* La2Pd4NiSb3 (P-4m2), neutral La vacancy, 30-atom cell, from the pure elements: HSE06 hybrid DFT (remark: doubtful: it includes the strain energy of another functional's geometry) formation energy 4.8 eV
* YHfPt$_4$Ga$_2$ (P$\bar{6}$m2), (11$\bar{2}$0) slab, 6.4 Å thick: DFT (PBEsol) surface energy 1.7 J/m2
* Fe$_4$Pt$_2$Pd$_3$ (C2/m), (001) slab, 15.3 Å thick: HSE12s work function 4.1 eV
* Ba$_2$ZnSn (Fm$\bar{3}$m), (110) slab, 8.7 Å thick: DFT (PBEsol) surface energy 0.5 J/m2